DFT results

gas-phase reaction MoOF4 + Si(OCH3)(OSiH3)3 → MoO(CH3O)F3 + SiF(OSiH3)3, second reactant: a molecular model of a methoxy group; surface modeled: silica by r2SCAN-D4//ωB97X-D3(BJ) (remark: not checked against measurements) => reaction enthalpy at 298 K -42.2 kJ/mol